Calculated properties

Within r2SCAN with semicore states, an O atom (bonded to 4 Ga at 1.88 to 2.25 Å) in amorphous Ga2O3 (defect-free, quenched sample 6) (remark: such values missed their lab check; a learned potential made the glass) is found to have a nuclear quadrupole coupling constant C_Q of ¹⁷O of 3.46 MHz. Within PBEsol ΔSCF on r2SCAN geometries, antisite silicon on the carbon sublattice next to sulfur replacing carbon in 4H-SiC (4H polytype, charge 0, on the C site with 4 Si at 1.88 to 1.90 Å and the C site with 4 Si at 1.89 Å, atom: C with 4 Si at 1.84 to 1.90 Å, 3.2 Å from the defect) (remark: such values missed their lab check) is found to have a C 1s core-level shift relative to the same site in the perfect crystal of 0.28 eV and a C 1s core-level shift with respect to the site-averaged pristine bulk value of 0.25 eV.